Q: What does HSE06 ΔSCF on r²SCAN+rVV10 geometries give for a Si atom (in C2H8NSi; bonded to 2 H and N, and to F of the surface) of reacted SiH3(NMe2) (split into C2H8FNSi (with F from the slab, with no bond to the surface) and H (on Si)) on F-covered Si(100)-p(2×1) with all dimers doubly occupied (one F per dimer Si) (at a coverage of 0.85/nm²) (remark: its lab check passed, but had no case like this; other products may be lower)?
A: The EB(Si 2p3/2) (adsorbate-free surface E_vac = 0, calibrated to one experimental line) is 107.42 eV and the binding energy offset of the silicon 2p3/2 photoemission peak from the substrate's own peak is 1.70 eV.